Calculated properties

[HISS] O vacancy with added H and F near the interface of amorphous Al2O3 on β-Ga2O3(-201), in the amorphous Al2O3, 1.1 Å away from interface 1 (remark: one site in one model; shallow levels aren't counted; its depth differs with its charge): stable charge across the gap of β-Ga2O3 = 2 e